crystal	space group	system	functional	remark	result
HfP2Se6	R3, no. 146	-	r²SCAN+rVV10	without LO-TO splitting	top optical phonon 503 cm-1
Sr2CuO2F	R-3m, no. 166	-	DFT-HSE06	-	electronic permittivity 3.10; refractive index 1.76; birefringence 0.118; reflectance below the gap 0.076; electronic polarisability 10.8 Å³ per formula unit
SrZnF4	Cmc2_1, no. 36	-	DFT-r2SCAN	-	largest longitudinal e 0.55 C/m²; largest longitudinal d 14.1 pC/N; largest shear d 37.9 pC/N; size of hydrostatic d 2.2 pC/N; largest longitudinal g 99.3 mV m/N; largest thickness coupling k2 2.7 %
Ga7AlP8	F-43m, no. 216	Ga 2p3/2 XPS peak	DFT-HSE06	-	binding energy from the valence band top 1113.41 eV